First-principles data

r²SCAN run on Ti₃Cu₄ (110) surface [I4/mmm], Ti₃Cu₄ termination above Ti₃Cu₄ finished: half the trace of the surface stress tensor (tensile positive) = 2.1 N/m